First-principles data

With RPBE, we obtain for sigma-5 (310)[001] symmetric tilt grain boundary in fcc Ir with Cl impurity (one segregated atom for every 0.94 nm² of boundary) (remark: the same calculation in r2SCAN missed its lab check) a segregation energy at the preferred site with respect to the substitutional position in bulk Ir (negative = exothermic) of -2.13 eV.
With DFT (PBEsol), we obtain for P at the coincidence interface of Ir(111) with bcc Ta(110) (one solute atom per 0.77 nm², matched at 6:5 surface cells, rotated by 19.5°, Ta strained by 0.8% and -1.3%) (remark: not checked against measurements; an idealized interface, with no sites tried inside the Ta) a segregation energy at the preferred site with respect to the substitutional position in bulk Ir (negative = exothermic) of -1.30 eV.
With DFT (r2SCAN), we obtain for chlorine at the coincidence interface of iridium (111) with silicon-terminated 3C-SiC(111) (on the most open Ir position, 1 solute per 0.77 nm², 4:3 surface-cell ratio, 30° in-plane rotation, SiC under 1.9% and 1.9% strain) (remark: not checked against measurements; an idealized interface, with no sites tried inside the SiC) an E_seg vs. substitutional solute in bulk Ir (E_seg < 0: segregation favored) of -1.48 eV.
Calculations on interfacial Cu in the Ir(111)/Si3N4(0001) coincidence interface (beta polymorph of Si3N4) (area per solute 1.60 nm², supercell with 25:3 surface cells, rotation angle 30°, in-plane strains in Si3N4 of 3.2% and 3.2%) with RPBE (remark: not checked against measurements; an idealized interface, with no sites tried inside the Si3N4) yield a segregation energy at the preferred site with respect to the substitutional position in bulk Ir (negative = exothermic) of -0.79 eV.
Calculations on S at the coincidence interface of Ir(111) with TiN(001) (one solute atom per 1.02 nm², matched at 16:11 surface cells, rotated by 4.3°, TiN strained by 3.6% and 0.3%) with DFT (PBEsol) (remark: not checked against measurements; an idealized interface, with no sites tried inside the TiN) yield a segregation energy at the preferred site with respect to the substitutional position in bulk Ir (negative = exothermic) of -1.47 eV.
With DFT (r2SCAN), we obtain for O at the coincidence interface of Ir(111) with O-terminated α-quartz SiO2(0001) (most stable interstitial site, one solute atom per 0.83 nm², matched at 13:4 surface cells, rotated by 13.9°, SiO2 strained by -0.4% and -0.4%) (remark: not checked against measurements; an idealized interface, with no sites tried inside the SiO2; the partner has distorted) an E_seg vs. substitutional solute in bulk Ir (E_seg < 0: segregation favored) of -2.93 eV.
Calculations on O-doped Ir(111)/bilayer graphene coincidence interface (one solute per 0.83 nm² of interface, 13:16 surface-cell match, rotation angle 13.9°, graphene under -0.5% and -0.5% in-plane strain) with rev-vdW-DF2 (remark: not checked against measurements; an idealized interface, with no sites tried inside the graphene) yield a segregation energy at the preferred site with respect to the substitutional position in bulk Ir (negative = exothermic) of -3.57 eV.
Calculations on S at the Ir(111)/TaN(0001) coincidence interface with Ta-terminated WC-type TaN (solute occupying an Ir site 0.6 Å from the interface plane, one per 1.02 nm², surface cells matched 16:13, rotated by 13.9°, TaN strained 2.7% and 2.7%) with DFT (r2SCAN) (remark: not checked against measurements; an idealized interface, with no sites tried inside the TaN) yield an E_seg vs. substitutional solute in bulk Ir (E_seg < 0: segregation favored) of -0.80 eV.
Calculations on Cl at the coincidence boundary between Ir (111) and Ti (0001) (Γ = 1/1.02 atoms/nm², 16:13 interface supercell, twisted by 13.9°, Ti lattice strained 2.7% and 2.7%) with RPBE (remark: not checked against measurements; an idealized interface, with no sites tried inside the Ti; the interface's composition is only metastable; a lower structure may exist; a lower, rearranged form isn't counted) yield a segregation energy at the preferred site with respect to the substitutional position in bulk Ir (negative = exothermic) of -1.90 eV.
With DFT (r2SCAN), we obtain for Th at the coincidence-site interface formed by Ir(111) and wurtzite-type AlN(000-1) with N termination (solute occupying an Ir site 1.5 Å from the interface plane, one per 0.77 nm², surface cells matched 4:3, rotated by 30°, AlN strained 1% and 1%) (remark: not checked against measurements; an idealized interface, with no sites tried inside the AlN; the solute relaxes over 1 Å off that site) an E_seg vs. substitutional solute in bulk Ir (E_seg < 0: segregation favored) of -2.46 eV.